Crystal, Symmetry, System, Method, a-axis length [angstrom], c [angstrom], Mean dopant-site bond length (CN = 12) [angstrom], Relative change in mean atomic volume [%]
Fe2PtNi2, "P4mm, no. 99", "aluminum replacing nickel (AlNi) (site 1 of 4), 12.5% Al", GGA-PBEsol, 2.590, 17.80, 2.561, 0.964